First-principles data

[r2SCAN meta-GGA] orthorhombic Ba₃Al₂Si₂ (barium aluminum silicide) in Immm, (011) slab, Ba-terminated, with Si beneath and, on the other side, Ba-terminated, with Ba and Si beneath: surface energy averaged over both terminations = 0.79 J m⁻², half the trace of the mean surface stress tensor (tensile positive) = 0.8 N/m
[r2SCAN meta-GGA] Pr9Ga4 in I4/m, (110) surface, ending in half a plane of Ga over Pr and Pr and, on the other side, ending in half a plane of Ga over Pr: surface energy averaged over both terminations = 1.01 J m⁻², half the trace of the mean surface stress tensor (tensile positive) = 0.9 N/m
[r2SCAN+rVV10] tetragonal Cu₂InGaTe₄ (copper indium gallium telluride) in I4̄, (001) slab, terminated by half a layer of CuIn, with 2 Te beneath: surface energy averaged over both terminations = 0.67 J m⁻², depth of empty surface states below the conduction band minimum = 0.36 eV, half the trace of the mean surface stress tensor (tensile positive) = 1.1 N/m
[r2SCAN meta-GGA] rhombohedral Mn-Ni-Ga compound MnNi₄Ga₃ (0001) in R3̄m, Ni-terminated, with Ga beneath and, on the other side, Ga-terminated, with Ni beneath: surface energy averaged over both terminations = 1.55 J m⁻², half the trace of the mean surface stress tensor (tensile positive) = 1.4 N/m
[r2SCAN meta-GGA] tetragonal Sr-Pt-Ga-Al compound Sr₂Pt₄Ga₃Al (001) in P4̄m2, terminated by half a layer of Sr, with Ga beneath and, on the other side, terminated by half a layer of Sr, with Pt beneath: surface energy averaged over both terminations = 1.11 J m⁻², half the trace of the mean surface stress tensor (tensile positive) = 0.7 N/m
[r2SCAN meta-GGA] Ba4Zn3Al in Pmm2, (001) surface, ending in Ba over Al and, on the other side, ending in Ba over Zn: surface energy averaged over both terminations = 0.36 J m⁻², half the trace of the mean surface stress tensor (tensile positive) = 0.7 N/m
[r2SCAN meta-GGA] MnFeCo6 in Amm2, (001) surface, ending in FeCo3 over MnCo3 and, on the other side, ending in MnCo3 over FeCo3: surface energy averaged over both terminations = 2.42 J m⁻², half the trace of the mean surface stress tensor (tensile positive) = 1.8 N/m
[r2SCAN meta-GGA] orthorhombic La-Pt-Cu compound LaPt₂Cu₃ (110) in Cmmm, LaPt-terminated, with Cu beneath and, on the other side, Cu-terminated, with PtCu beneath: surface energy averaged over both terminations = 1.56 J m⁻², half the trace of the mean surface stress tensor (tensile positive) = 1.4 N/m
[r2SCAN+rVV10] rhombohedral Gd₂(C₃H₂O₆)₃·6H₂O (011̄2) in R32, terminated by O (out of HO), with H (out of HO) and CHO beneath and, on the other side, terminated by O (out of HO), with C, H (out of HO) and CHO beneath: surface energy averaged over both terminations = 0.56 J m⁻², offset of occupied surface levels above the VB edge = 2.34 eV, depth of empty surface states below the conduction band minimum = 0.17 eV, half the trace of the mean surface stress tensor (tensile positive) = 0.6 N/m
[r2SCAN meta-GGA] orthorhombic Zr-Zn-Ga compound Zr₆Zn₅Ga (011) in Immm, Zr-terminated, with Zn, Zr, Zn, Zr, Zn, Zr and Ga beneath and, on the other side, Zn-terminated, with Zr, Zn, Zr and Ga beneath: surface energy averaged over both terminations = 1.91 J m⁻², half the trace of the mean surface stress tensor (tensile positive) = 1.5 N/m
[r2SCAN meta-GGA] chalcopyrite silver aluminum selenide (101), Se-terminated, with Al beneath and, on the other side, Ag-terminated, with Se beneath: surface energy averaged over both terminations = 0.41 J m⁻², half the trace of the mean surface stress tensor (tensile positive) = 0.0 N/m
[r2SCAN meta-GGA] cubic GeSi₆₄ (110) in P4̄3m, GeSi₁₆-terminated, with 16 Si beneath and, on the other side, terminated by 16 Si, with 16 Si and 16 Si beneath: surface energy averaged over both terminations = 1.44 J m⁻², half the trace of the mean surface stress tensor (tensile positive) = 0.4 N/m
[r2SCAN meta-GGA] rhombohedral ordered Zr₀.₅Ti₀.₅N (101̄1) in R3̄m, Zr-terminated, with N beneath and, on the other side, N-terminated, with Ti beneath: surface energy averaged over both terminations = 2.42 J m⁻², half the trace of the mean surface stress tensor (tensile positive) = 0.2 N/m
[r2SCAN meta-GGA] Zr3CoNiIrAl3 in P-6, (10-10) surface, ending in Al over Ir and, on the other side, ending in ZrNiAl over Al and Co: surface energy averaged over both terminations = 2.20 J m⁻², half the trace of the mean surface stress tensor (tensile positive) = 1.6 N/m
[r2SCAN meta-GGA] Zn2Si2AsP3 in C2, (11-1) surface, ending in ZnP over SiP and, on the other side, ending in ZnSiAsP over SiP: surface energy averaged over both terminations = 0.92 J m⁻², depth of empty surface states below the conduction band minimum = 0.66 eV, half the trace of the mean surface stress tensor (tensile positive) = 0.8 N/m
[r2SCAN meta-GGA] Ca3Ga4 in Immm, (101) surface, ending in Ca over Ga and, on the other side, ending in Ca over Ca and Ga: surface energy averaged over both terminations = 0.88 J m⁻², half the trace of the mean surface stress tensor (tensile positive) = -0.5 N/m
[r2SCAN meta-GGA] FeCoB2 in Amm2, (001) surface, ending in Co over B and, on the other side, ending in Fe over B: surface energy averaged over both terminations = 2.48 J m⁻², half the trace of the mean surface stress tensor (tensile positive) = 3.2 N/m
[r2SCAN meta-GGA] orthorhombic YNi₄Si (yttrium nickel silicide) in Cmmm, (110) slab, Ni-terminated, with NiSi beneath and, on the other side, YNi-terminated, with Ni beneath: surface energy averaged over both terminations = 1.97 J m⁻², half the trace of the mean surface stress tensor (tensile positive) = 1.7 N/m
[r2SCAN meta-GGA] cubic V-Mn compound VMn (100) in Pm3̄m, Mn-terminated, with V beneath and, on the other side, V-terminated, with Mn beneath: surface energy averaged over both terminations = 2.25 J m⁻², half the trace of the mean surface stress tensor (tensile positive) = 1.1 N/m
[r2SCAN meta-GGA] tetragonal DyNiSb₂ (dysprosium nickel antimonide) in P4/nmm, (001) slab, Dy-terminated, with Sb beneath and, on the other side, terminated by 2 Sb, with Dy beneath: surface energy averaged over both terminations = 0.85 J m⁻², half the trace of the mean surface stress tensor (tensile positive) = 1.0 N/m
[r2SCAN meta-GGA] alpha-tungsten monoboride (101), B-terminated, with B beneath and, on the other side, W-terminated, with B beneath: surface energy averaged over both terminations = 3.68 J m⁻², half the trace of the mean surface stress tensor (tensile positive) = 4.3 N/m
[r2SCAN+rVV10] rhombohedral ZnSnSbAs (101̄1) in R3m, terminated by half a layer of Zn, with Sb beneath and, on the other side, terminated by half a layer of Zn, with As beneath: surface energy averaged over both terminations = 0.78 J m⁻², half the trace of the mean surface stress tensor (tensile positive) = 0.9 N/m
[r2SCAN meta-GGA] rhombohedral Ca-Ag-Sn compound Ca₄Ag₃Sn (0001) in R3̄m, Ag-terminated, with Ca, Ag, Ca and Ag beneath and, on the other side, Ca-terminated, with Sn beneath: surface energy averaged over both terminations = 0.65 J m⁻², half the trace of the mean surface stress tensor (tensile positive) = 0.5 N/m
[r2SCAN meta-GGA] pyrochlore yttrium iridate (110), terminated by 2 O, with YIr beneath and, on the other side, YIrO₃-terminated, with 2 O beneath: surface energy averaged over both terminations = 1.81 J m⁻², half the trace of the mean surface stress tensor (tensile positive) = 0.8 N/m
[r2SCAN+rVV10] tetragonal MgCdSn₂As₄ (magnesium cadmium tin arsenide) in I4̄, (001) slab, terminated by half a layer of As, with CdSn beneath and, on the other side, terminated by half a layer of As, with MgSn beneath: surface energy averaged over both terminations = 0.80 J m⁻², half the trace of the mean surface stress tensor (tensile positive) = 1.0 N/m
[r2SCAN+U] monoclinic InVF₄ (indium vanadium fluoride) in C2/c, (111) slab, F-terminated, with F, F, F and In₂V₂ beneath: surface energy averaged over both terminations = 0.43 J m⁻², half the trace of the mean surface stress tensor (tensile positive) = 0.0 N/m
[r2SCAN meta-GGA] Ti2GaN in P63/mmc, (0001) surface, ending in Ga over Ti and, on the other side, ending in Ti over N: surface energy averaged over both terminations = 2.48 J m⁻², half the trace of the mean surface stress tensor (tensile positive) = 2.0 N/m
[r2SCAN meta-GGA] anti-bixbyite magnesium nitride (110), Mg₃N-terminated, with 2 N beneath and, on the other side, Mg₂N-terminated, with Mg₂N₂ beneath: surface energy averaged over both terminations = 1.62 J m⁻², offset of occupied surface levels above the VB edge = 0.41 eV, depth of empty surface states below the conduction band minimum = 0.43 eV, half the trace of the mean surface stress tensor (tensile positive) = 0.4 N/m
[r2SCAN+U] Sr3CoRuO6 in C2/c, (110) surface, ending in Sr over O and, on the other side, ending in O over Co: surface energy averaged over both terminations = 1.18 J m⁻², offset of occupied surface levels above the VB edge = 0.17 eV, half the trace of the mean surface stress tensor (tensile positive) = 0.4 N/m
[r2SCAN+U] trigonal SrMgCoF₆ (strontium magnesium cobalt fluoride) in P3̄1c, (101̄1) slab, F-terminated, with SrF (out of SrF₂) and Co beneath and, on the other side, terminated by F (out of SrF₂), with Co and F beneath: surface energy averaged over both terminations = 0.72 J m⁻², offset of occupied surface levels above the VB edge = 0.30 eV, depth of empty surface states below the conduction band minimum = 0.52 eV, half the trace of the mean surface stress tensor (tensile positive) = 0.1 N/m
[r2SCAN+rVV10] rhombohedral ordered SnTe₀.₅Se₀.₅ (011̄5) in R3m, terminated by half a layer of SnTe, with Se beneath and, on the other side, terminated by half a layer of SnTe, with Sn beneath: surface energy averaged over both terminations = 0.40 J m⁻², half the trace of the mean surface stress tensor (tensile positive) = 0.0 N/m
[r2SCAN meta-GGA] tetragonal Si₃C (100) in P4̄m2, terminated by 2 Si, with SiC beneath and, on the other side, SiC-terminated, with 2 Si beneath: surface energy averaged over both terminations = 1.29 J m⁻², half the trace of the mean surface stress tensor (tensile positive) = 1.1 N/m